First-principles data

GeSi₇ (R3) by GGA-PBEsol → density of states within about 0.2 eV of the Fermi level 0.147 states/eV per atom, shear modulus (Hill average) 59.43 GPa, Young's modulus (Hill average) 145.2 GPa, elastic constant C11 165.9 GPa, elastic constant C12 46.88 GPa, elastic constant C13 47.45 GPa
NaCl-type GaTe, +2.25% shear, axes [001] and [110] by GGA-PBEsol → density of states within about 0.2 eV of the Fermi level 0.393 states/eV per atom, mean Fermi velocity 11.56 10⁵ m/s, energy relative to the unstrained cell 0.597 meV/atom, shear stress 0.400 GPa